Calculated properties

| Formula | Symmetry | Case | Functional | Remark | Result |
|---|---|---|---|---|---|
| gas-phase reaction AlH2(dmap) → AlH(CH3N(CH2)CH2CH(CH3)O) + H2 | - | dmap: 1-dimethylamino-2-propoxide | RPBE//PBE0-D3(BJ) | the same calculation in ωB97M-V missed its lab check | molar enthalpy of reaction at 298 K 91.3 kJ/mol |
| 4H-SiC | - | Fe_i defect, 4H polytype, charge +1, spin 3/2, about C3v symmetry, nucleus: Si with 4 C at 1.86 to 1.88 Å, 3.93 Å from the atom with the most spin, mean of 3 alike | DFT-HSE06 | the isotropic part lacks core polarization | eigenvalue of A(²⁹Si) closest to zero -9.65 MHz; middle principal silicon-29 HFC value by magnitude -9.67 MHz; silicon-29 hyperfine interaction along the principal axis of strongest coupling -13.3 MHz |
| an O vacancy near the interface of amorphous HfO2 on amorphous InGaZn4O7 | - | 0.9 Å into the amorphous InGaZn4O7 from interface 2, total charge 0, reaction: the O vacancy + H2 → 2 H on its cations | DFT-r2SCAN | one path at one site in one model; more than one step, with one saddle converged; not checked against measurements | activation barrier in the forward direction 0.37 eV; ETS − EFS 0.73 eV |
| amorphous InGaZnO4 with a low mass density of 4.75 g cm⁻³ | - | O atom (bonded to 2 In and 2 Zn; to 1 In and 2 Zn without the defect; 3.78 Å from the defect) at interstitial H (charge -1; as a hydroxyl; nearest metals Ga at 2.5 Å, Zn at 2.7 Å, In at 2.8 Å, In at 3.1 Å and In at 3.1 Å) | LAK on r2SCAN geometries | such values missed their lab check; a learned potential made the glass; metals trap two of the electrons, and in HSE06 such forms are almost never as stable as charge +1; includes a lasting rearrangement of the glass | C_Q(¹⁷O) -1.12 MHz |
| gas-phase reaction e + TiF2(OH)2 → OH⁺ + TiF2(OH) + 2e | - | - | B2GP-PLYP-D3(BJ)//ωB97X-D3(BJ) | not checked against measurements | thermochemical reaction threshold ΔE(0 K) 17.49 eV |
| amorphous Al2O3 layer between (110)-oriented tungsten electrodes with an additional 6.2 oxygen atoms per square nanometre | - | O atom (bonded to 1 Al at 1.80 Å and 2 W at 2.04 to 2.05 Å; 1.7 Å into the amorphous Al2O3 from the electrode's outer plane) in a stack | PBEsol ΔSCF on r2SCAN geometries | atoms' shifts narrowly missed their lab check; one small model of the interface; the stack has a lower, rebuilt form; the shift's zero is unsure by a few tenths of an eV | O 1s CLS vs. mean BE in a-Al2O3 at 3–5.5 Å from the metal -1.13 eV; initial-state O 1s binding-energy shift, referenced to the average in the a-Al2O3 at 3–5.5 Å from the metal 0.20 eV; final-state screening component of the O 1s XPS shift relative to the mean line 3–5.5 Å into the amorphous Al2O3 from the metal -1.33 eV |
| one Ti atom on free-standing monolayer 1T-ZrS2 with two S vacancies, one in each face and as close as they can be | - | - | rev-vdW-DF2 on r2SCAN+rVV10 geometries | not checked against measurements; the empty opening is metastable | barrier to cross the sheet from its landing position 1.62 eV; out-of-plane migration barrier through the layer, starting at the deepest site 1.66 eV |
| amorphous SiO2 with 4.1 OH per nm² | - | reaction O-H* + MoO2Cl2 → O-MoO2Cl* + HCl at a full inhibitor layer of 2,2,6,6-tetramethyl-3,5-heptanedione (enol) (bound by Hthd + OH* → C11H19O2* + H2O; 1.4 per nm²), less one molecule per cell,, 1.45 nm² cell, gas at 10 Pa | transition-state theory on rev-vdW-DF2//r2SCAN+rVV10 | not checked against measurements; one patch of a glass that a learned potential made; the slab has a lower form; with estimated vibrations | log10 of the site-normalised net rate (s⁻¹) at 250 °C, parallel reactions not considered 1.6; log10 of the site-normalised net rate (s⁻¹) at 400 °C, parallel reactions not considered 1.1; log10 of the site-normalised net rate (s⁻¹) at 550 °C, parallel reactions not considered 0.7 |
| gaseous Nb(NtBu)F3 | - | - | PBE0-D3(BJ) | - | Nb-N bond length (central atom to ligand) 1.725 angstrom; Nb-F bond length (central atom to ligand) 1.874 angstrom; central Nb atomic charge from intrinsic atomic orbitals 1.79 e; net atomic charge of the central niobium atom by Bader partitioning 2.70 e |
| bixbyite In2O3 | Ia-3, cubic | Cu_In defect, substitutional site 8a, coordination number 6 with O ligands, mean bond length at the site 2.18 Å | DFT-HSE06 | this charge state isn't settled | nearest-neighbour Cu–O distance, charge state +1 1.97 angstrom; off-center displacement of Cu (charge state +1) 0.09 angstrom; nearest-neighbour Cu–O distance, charge state -1 2.05 angstrom; off-center displacement of Cu (charge state -1) 0.00 angstrom |
| CFCl2 + H⁻ channel of DEA to gaseous CHFCl2 | - | - | r2SCAN-D4//ωB97X-D3(BJ) | not checked against measurements | thermochemical reaction threshold ΔE(0 K) 3.19 eV |
| gaseous Se(vinyl)2 | - | name: divinylselenium | B2GP-PLYP-D3(BJ)//ωB97X-D3(BJ) | not checked against measurements | ionisation energy (vertical) 8.12 eV; adiabatic IE 7.88 eV |